Simulation summary

compound  space group  method  result
C6H3FeN2O5  C2/c  r2SCAN+rVV10  average Bader volume per Fe atom 7.8 Å³; average Bader volume per C atom 6.7 Å³; average Bader volume per O atom 15.4 Å³; average Bader volume per N atom 13.5 Å³; average Bader volume per H atom 5.3 Å³
Sc3Se6Y  P21/m  r²SCAN  average Bader volume per Y atom 15.1 Å³; average Bader volume per Sc atom 10.9 Å³; average Bader volume per Se atom 31.7 Å³
Sc3Y  Pmmn  r²SCAN  average Bader volume per Y atom 25.1 Å³; average Bader volume per Sc atom 26.9 Å³
Ba3Ga4Pd4  I-43m  r²SCAN  average Bader volume per Ba atom 27.1 Å³; average Bader volume per Pd atom 23.2 Å³; average Bader volume per Ga atom 21.4 Å³
CaFeLaY2  P4/mmm  r²SCAN  average Bader volume per Ca atom 21.7 Å³; average Bader volume per La atom 34.4 Å³; average Bader volume per Y atom 33.3 Å³; average Bader volume per Fe atom 40.6 Å³
Pd3ScTi2  Cmmm  r²SCAN  average Bader volume per Sc atom 11.0 Å³; average Bader volume per Ti atom 10.8 Å³; average Bader volume per Pd atom 22.2 Å³
CaCuGa2Pd4  R-3m  r²SCAN  average Bader volume per Ca atom 13.8 Å³; average Bader volume per Pd atom 19.9 Å³; average Bader volume per Cu atom 10.9 Å³; average Bader volume per Ga atom 14.2 Å³
Ca3La2Ge4  P21/c  r²SCAN  average Bader volume per Ca atom 14.8 Å³; average Bader volume per La atom 26.0 Å³; average Bader volume per Ge atom 35.9 Å³
C6H4Cl2CoN2  Pnma  r2SCAN+rVV10  average Bader volume per Co atom 10.2 Å³; average Bader volume per C atom 10.2 Å³; average Bader volume per N atom 17.8 Å³; average Bader volume per H atom 5.8 Å³; average Bader volume per Cl atom 27.1 Å³
Pt10SrY  Pmmm  r²SCAN  average Bader volume per Sr atom 16.9 Å³; average Bader volume per Y atom 15.0 Å³; average Bader volume per Pt atom 18.8 Å³
IrNi3Y4  Pmm2  r²SCAN  average Bader volume per Y atom 16.5 Å³; average Bader volume per Ni atom 23.0 Å³; average Bader volume per Ir atom 29.3 Å³
C7H9NO6S  P-1  r2SCAN+rVV10  average Bader volume per C atom 9.4 Å³; average Bader volume per H atom 3.6 Å³; average Bader volume per O atom 16.9 Å³; average Bader volume per N atom 13.0 Å³; average Bader volume per S atom 3.6 Å³